First-principles data

crystal  symmetry  method  result
CoNi3As2  Ibam  DFT-r2SCAN  largest spin moment within a sphere 0.25 μB
scandium chromium silver carbide (Sc2CrAgC)  P4/mmm, No. 123  DFT-r2SCAN  reflectance (450 nm) 45 %; reflectance (550 nm) 44 %; reflectance (633 nm) 43 %; reflectance (650 nm) 43 %